DFT results

At the DFT (PBEsol) level, monoclinic ordered CoGe₀.₅Si₀.₅ (P2₁) (-1.2% uniaxial strain along [001]) shows a longest distance from Si to its first shell of neighbours of 2.798 Å and a mean transverse strain of 0.370 %.